LDA predicts that magnesium on the bismuth site in a sheet of BiSb3S3Te3 (1 of 4 replaced) has a calculated largest eigenvalue gap in the neighborhood of the Fermi level of 0.566 eV and a calculated electronic gap between occupied and empty levels of 0.000 eV. r2SCAN predicts that Si substituting for B in In2Ga2BAs5 (space group I-4m2) (1 in 5) has a calculated largest eigenvalue gap in the neighborhood of the Fermi level of 0.416 eV and a calculated electronic gap between occupied and empty levels of 0.000 eV.